Q: What does GGA-PBEsol give for ScSnN$_2$ (P4/mmm)?
A: The frequency of the lowest Γ-point optical mode (negative values denote imaginary frequencies) is 153.3 1/cm.

Task: estimate the PET-OMat-S (machine-learned potential) result for BaCaCdP2 (Cmc21).
Answer: frequency of the lowest Γ-point optical mode (negative values denote imaginary frequencies) 60.41 1/cm